Task: estimate the r2SCAN+rVV10 result for the pristine monoclinic HfO₂(-111) slab after adding 3.1 HCl per nm² as adsorbate (1.31 nm² cell) (remark: a rebuilt layer, which a real surface needn't reach).
Answer: N_broken (back bonds, per cell) 2

Task: estimate the LAK on r2SCAN geometries result for a Zn atom (bonded to 4 O; 3.00 Å from the defect) at an O vacancy with one H 4.0 Å away (charge -1; as H on metal; the missing O was bonded to 2 In and 2 Zn; the metals nearest to the vacant site are In at 1.3 Å, In at 1.7 Å, In at 2.8 Å, Zn at 3.8 Å and Ga at 3.8 Å) in amorphous In-Ga-Zn oxide (In:Ga:Zn = 3:1:2) (remark: such values missed their lab check; a learned potential made the glass; metals trap two of the electrons, and in HSE06 such forms are almost never as stable as charge +1).
Answer: ⁶⁷Zn NQCC (C_Q) -10.5 MHz

Task: estimate the harmonic transition-state theory on rev-vdW-DF2 result for the reaction IrCp(CO)2* → Ir(cyclo[CCHCHCHCH])(CO)2* + H* on Ir(111) precovered with 5.6 CO per nm² (1.61 nm² cell) (remark: this method missed its lab check on clean surfaces' barriers; an adsorbate's ring lies on the surface, and has nearly left its metal; may be too fast, as any rise to the separated fragments isn't counted).
Answer: log10 of the forward rate coefficient in s⁻¹ at 200 °C 7.9, log10 of the forward rate coefficient in s⁻¹ at 300 °C 8.9 and log10 of the forward rate coefficient in s⁻¹ at 400 °C 9.7

Task: estimate the ωB97X-D3(BJ) result for the gas-phase silylation TS for VCl₄ + Si₂Cl₆ → V(SiCl₃)Cl₃ + SiCl₄ (doublet path).
Answer: interatomic distance R(Si-Cl) of the incipient bond 2.24 Å and MBO of the forming Si–Cl bond 0.74

Q: What does rev-vdW-DF2 give for the reaction SiH3N(CH3)2* → N(CH3)2* + SiH3* on Co/Si-terminated CoSi(100) precovered with 3.2 Me-amd per nm² (1.56 nm² cell, Me-amd: N,N'-dimethylacetamidinate) (remark: this method missed its lab check on clean surfaces' barriers; the layer has a lower arrangement that the search missed; only an estimate, as no saddle converged)?
A: The TS energy vs. gas-phase reactant is 1.34 eV.

Q: What does collision-limit rate theory on ωB97M-V//ωB97X-D3(BJ) give for the gas-phase ligand exchange CoCl₂ + (CH₃)₃CNH₂ → Co((CH₃)₃CNH)Cl + HCl (remark: this method missed its lab check on rates; no saddle was found, and the real rate may be far lower; the pair may be trapped as a complex)?
A: The upper limit to log₁₀ k at 100 °C (high-pressure limit, k in cm³ molecule⁻¹ s⁻¹) is -21.3, the upper limit to log₁₀ k at 200 °C (high-pressure limit, k in cm³ molecule⁻¹ s⁻¹) is -18.8, the upper limit to log₁₀ k at 300 °C (high-pressure limit, k in cm³ molecule⁻¹ s⁻¹) is -17.2 and the upper limit to log₁₀ k at 400 °C (high-pressure limit, k in cm³ molecule⁻¹ s⁻¹) is -16.0.

Q: What does transition-state theory with Eckart tunneling on CCSD(T)//ωB97X-D3(BJ) give for the exchange reaction SiH₂I₂(g) + AlI₃(g) → SiHI₃(g) + AlHI₂(g) (remark: not checked against measurements; its basis overbinds saddles with such heavy atoms, so the barrier is probably too low)?
A: The common logarithm of the high-pressure limiting rate coefficient in cm³ molecule⁻¹ s⁻¹ at 100 °C is -26.0, the common logarithm of the high-pressure limiting rate coefficient in cm³ molecule⁻¹ s⁻¹ at 200 °C is -24.0, the common logarithm of the high-pressure limiting rate coefficient in cm³ molecule⁻¹ s⁻¹ at 300 °C is -22.7 and the common logarithm of the high-pressure limiting rate coefficient in cm³ molecule⁻¹ s⁻¹ at 400 °C is -21.7.

Task: estimate the r2SCAN + T-matrix result for fluorine at the nitrogen position in wurtzite gallium nitride (P6₃mc, No. 186) (charge +2) (remark: not checked against measurements; the defect's scattering is probably a little low; a charged defect's resonance can depend on the cell's size).
Answer: f_res,min from the phonon scattering phase shifts, sharp or broad resonance 3.3 THz

Q: What does TASK give for interstitial H near the nitrided SiO₂/4H-SiC(11-20) interface (0.2 Å into the 4H-SiC from interface 1, bonded to 1 N at charge +1, bonded to 1 Si at charge -1) (remark: one site in one model; shallow levels aren't counted)?
A: The lowest-formation-energy charge state with the Fermi level at the valence band edge of 4H-SiC is 1 e and the thermodynamically stable charge state with the Fermi level at the 4H-SiC CBM is -1 e.

Q: What does HSE06-D3(BJ) on r2SCAN+rVV10 geometries give for a bilayer of H-MoSTe (S-Mo-Te from the bottom) on H-MoSTe (Te-Mo-S from the bottom) in AbA BcB stacking (sites lettered from the bottom, anions in capitals) (remark: not checked against measurements)?
A: The Δφ (electrostatic potential in vacuum, above minus below) is -74.9 mV.

Task: estimate the r2SCAN on HSE06 geometries result for the calcium-carbon pair (Ca_Zr–C_O) in monoclinic zirconia (charge -1, spin 1/2, on the O site with 3 Zr at a mean 2.09 Å, about C1 symmetry, nucleus: Zr with 7 O at 2.05 to 2.27 Å, 3.13 Å from the atom with the most spin) (remark: the isotropic part is numerically unsure by about 3 MHz; the isotropic part lacks core polarization; in a test radical the isotropic part was over 25% off the all-electron value).
Answer: a_iso(⁹¹Zr) -15.2 MHz

Task: estimate the HSE06 result for the aluminum-aluminum pair (Al_Si–Al_Si) in zircon-type ZrSiO₄ (charge -1, spin 1/2, about Cs symmetry, nucleus: O with 1 Si at 1.63 Å and 2 Zr at 2.13 to 2.32 Å, 2.79 Å from the atom with the most spin, mean of 2 alike) (remark: this charge is never the stable one; the sign means little, as η is near 1).
Answer: ¹⁷O quadrupole coupling constant 2.82 MHz and EFG asymmetry parameter η 0.90